DFT results

We ran r2SCAN on CrN2 [P-6m2] and found that its lattice constant a is 2.716 Å, its lattice constant c is 3.690 Å, its density is 5.635 g/cm³ and its mean distance to the nearest neighbour is 1.549 Å.

When ordered Cd0.4Zn0.6S0.2Te0.8 [R3m] is calculated with r2SCAN, the lattice constant a is 4.342 Å, the lattice constant c is 53.72 Å, the density is 5.470 g/cm³ and the mean distance to the nearest neighbour is 2.597 Å.

When NbWS4 [Cm] is calculated with r2SCAN+rVV10, the lattice constant a is 12.29 Å, the lattice constant b is 3.260 Å, the lattice constant c is 5.660 Å, the density is 6.002 g/cm³, the mean distance to the nearest neighbour is 2.420 Å and the β of the conventional cell is 98.92 °.

When Cr7Ge [Pm-3] ((111)-plane biaxial strain: +1%) is calculated with r2SCAN, the lattice constant a is 4.549 Å, the density is 7.702 g/cm³, the longest distance from Cr to its first shell of neighbours is 2.801 Å and the strain normal to the (111) plane is -1.044 %.

We ran r2SCAN on Au2AgCu2Zn2 [C2/m] and found that its lattice constant a is 9.273 Å, its lattice constant b is 3.062 Å, its lattice constant c is 7.238 Å, its density is 12.30 g/cm³, its mean distance to the nearest neighbour is 2.592 Å and its β of the conventional cell is 93.29 °.

When lithium cyanamide [I4/mmm] is calculated with PBEsol, the lattice constant a is 3.658 Å, the lattice constant c is 8.694 Å, the density is 1.539 g/cm³, the mean distance to the nearest neighbour is 1.563 Å, the shortest distance from N to its first shell of neighbours is 1.235 Å and the longest distance from N to its first shell of neighbours is 1.235 Å. As measured, it has a = 3.69, c = 8.67 Å (tetragonal) and a density of 1.51 g/cm³ (tetragonal).

We ran HSE06 on Cs3Rb3Bi2 [P3m1] (-0.8% biaxial strain in the (0001) plane) and found that its lattice constant a is 6.504 Å, its lattice constant c is 12.00 Å, its density is 4.054 g/cm³, its mean distance to the nearest neighbour is 3.862 Å, its shortest distance from Cs to its first shell of neighbours is 3.955 Å and its longest distance from Cs to its first shell of neighbours is 4.288 Å.

When LiTlO [Pmmn] is calculated with HSE06+D3, the lattice constant a is 3.305 Å, the lattice constant b is 3.525 Å, the lattice constant c is 8.438 Å, the density is 7.681 g/cm³, the mean distance to the nearest neighbour is 2.069 Å and the shortest distance from Tl to another atom is 2.365 Å.

We ran PBEsol on Co3Pt4Cu5 [P3m1] (-1.5% uniaxial strain along [11-20]) and found that its lattice constant a is 2.636 Å, its lattice constant c is 25.39 Å, its density is 14.00 g/cm³, its mean distance to the nearest neighbour is 2.508 Å, its shortest distance from Co to its first shell of neighbours is 2.382 Å and its longest distance from Co to its first shell of neighbours is 2.636 Å.

When SrNi2F8 [I422] is calculated with PBE+U, the lattice constant a is 5.363 Å and the lattice constant c is 11.28 Å.

When ordered BaSi0.25Ge0.75N2 [P-4] is calculated with HSE06, the lattice constant a is 5.715 Å, the lattice constant c is 7.500 Å, the density is 6.151 g/cm³ and the mean distance to the nearest neighbour is 2.056 Å.

When ordered In0.5Al1.5S0.5Te2.5 [Cm] is calculated with r2SCAN+rVV10, the lattice constant a is 20.73 Å, the lattice constant b is 4.162 Å, the lattice constant c is 7.103 Å, the density is 4.779 g/cm³, the mean distance to the nearest neighbour is 2.538 Å and the β of the conventional cell is 100.9 °.